{"compound": "Sc6PtP2Se3", "space_group": "P-1", "method": "rev-vdW-DF2", "density of states within about 0.4 eV of the Fermi level [states/eV per atom]": 0.501}
{"compound": "GaGeSb", "space_group": "P-3m1", "system": "neutral Ge vacancy, 24-atom cell", "method": "HSE06", "density of states within about 0.4 eV of the Fermi level [states/eV per atom]": 0.196}
{"compound": "MnIr3Al2", "space_group": "P-3m1", "system": "Ge on the Al site, substituted fraction x = 1/12", "method": "r²SCAN+rVV10", "density of states within about 0.4 eV of the Fermi level [states/eV per atom]": 0.275, "spin polarisation near the Fermi level [%]": 60.91, "largest spin moment on one atom [μB]": 3.835}
{"compound": "Mg2Pd2Pt4B", "space_group": "I4/mmm", "method": "sX-LDA", "density of states within about 0.4 eV of the Fermi level [states/eV per atom]": 0.200}
{"compound": "B2 NiMn", "space_group": "Pm-3m", "system": "W substituting for Mn, 12.5% W", "method": "PBEsol", "density of states within about 0.4 eV of the Fermi level [states/eV per atom]": 1.060, "spin polarisation near the Fermi level [%]": -30.35, "net spin moment of the cell [μB]": 28.48, "largest spin moment on one atom [μB]": 3.471}
{"compound": "W2Ag2CuAl3", "space_group": "P4mm", "system": "neutral Cu-on-Ag antisite, 32-atom host supercell", "method": "PBEsol", "density of states within about 0.4 eV of the Fermi level [states/eV per atom]": 0.601}
{"compound": "LaCoIr", "space_group": "Imma", "method": "optB88-vdW", "density of states within about 0.4 eV of the Fermi level [states/eV per atom]": 1.184}
{"compound": "beta-ZrSi", "space_group": "Cmcm", "system": "Zn substituting for Si, 1 in 12", "method": "PBEsol", "density of states within about 0.4 eV of the Fermi level [states/eV per atom]": 0.347}
{"compound": "Sc3Rh4Ga", "space_group": "R-3m", "method": "optPBE-vdW", "remark": "doubtful: the average over energy may be far from the value at the Fermi level itself, and can even change the other way", "density of states within about 0.4 eV of the Fermi level [states/eV per atom]": 0.361}
{"compound": "Co4Ru3Ni", "space_group": "P-4m2", "method": "PBEsol", "density of states within about 0.4 eV of the Fermi level [states/eV per atom]": 1.410, "spin polarisation near the Fermi level [%]": -16.18, "largest spin moment on one atom [μB]": 1.077}
{"compound": "V7Rh", "space_group": "Im-3m", "system": "neutral vanadium-on-Rh antisite, 32-atom host supercell", "method": "PBEsol", "density of states within about 0.4 eV of the Fermi level [states/eV per atom]": 1.295}
{"compound": "Zr8IrPt15Ag8", "space_group": "I-4m2", "method": "HSE06", "density of states within about 0.4 eV of the Fermi level [states/eV per atom]": 0.309}
{"compound": "TiCuAl6", "space_group": "Cmmm", "system": "neutral missing Ti atom, 32-atom host supercell", "method": "r2SCAN", "density of states within about 0.4 eV of the Fermi level [states/eV per atom]": 0.376}
{"compound": "Ga4Bi3Sb", "space_group": "P-43m", "method": "PBEsol", "density of states within about 0.4 eV of the Fermi level [states/eV per atom]": 0.098, "energy of mixing from GaSb and GaBi in the F-43m structure [meV/atom]": 4.884}
{"compound": "MgRuAs", "space_group": "P4/nmm", "system": "Fe on the Ru site, substituted fraction x = 1/8", "method": "r2SCAN", "density of states within about 0.4 eV of the Fermi level [states/eV per atom]": 0.467}
{"compound": "TiWMo2Si8", "space_group": "P4/mmm", "method": "PBEsol", "density of states within about 0.4 eV of the Fermi level [states/eV per atom]": 0.230}
{"compound": "Hf2Ge", "space_group": "I4/mcm", "system": "Pd on the Ge site, dopant: Pd, 25%", "method": "LDA", "density of states within about 0.4 eV of the Fermi level [states/eV per atom]": 0.689}
{"compound": "Pd2Ge", "space_group": "I4/mmm", "system": "neutral missing Ge atom, 24-atom host supercell", "method": "HSEsol", "density of states within about 0.4 eV of the Fermi level [states/eV per atom]": 0.260}
{"compound": "YZrZn", "space_group": "Cmcm", "method": "HSE06", "density of states within about 0.4 eV of the Fermi level [states/eV per atom]": 0.629}
{"compound": "D03 Fe3Si", "system": "Be on the Si site, substituted fraction x = 1/8", "method": "HSE06", "density of states within about 0.4 eV of the Fermi level [states/eV per atom]": 0.455, "spin polarisation near the Fermi level [%]": -47.97, "largest spin moment on one atom [μB]": 3.041}
{"compound": "Au2Sn3", "space_group": "P6_3/mmc", "system": "neutral missing Au atom, 40-atom host supercell", "method": "WC", "density of states within about 0.4 eV of the Fermi level [states/eV per atom]": 0.413}
{"compound": "Mg14NiSn", "space_group": "Amm2", "system": "neutral missing Mg atom (site 1 of 7), 32-atom host supercell", "method": "r²SCAN+rVV10", "density of states within about 0.4 eV of the Fermi level [states/eV per atom]": 0.378}
{"compound": "Zr3MoC2N2", "space_group": "P1", "system": "neutral missing N atom (next to 2 Mo and 4 Zr), 32-atom host supercell", "method": "r2SCAN", "density of states within about 0.4 eV of the Fermi level [states/eV per atom]": 0.351}
{"compound": "Pd5CdP", "space_group": "P4/mmm", "system": "Se on the P site, substituted fraction x = 1/4", "method": "TM", "density of states within about 0.4 eV of the Fermi level [states/eV per atom]": 0.381}